Crystal & Symmetry & System & Functional & Bulk modulus K [GPa] \\
\hline
Cs$_{2}$NbVS$_{4}$ & P$\bar{6}$m2, hexagonal & - & r2SCAN & 70 \\
Sr$_{3}$Ga & P4/mmm, tetragonal & - & HSE06 & 17 \\
Ge$_{7}$C & P$\bar{4}$3m, cubic & - & LDA & 89 \\
TlSbF$_{6}$ & R$\bar{3}$m, rhombohedral & C2/m before relaxation & LDA & 37 \\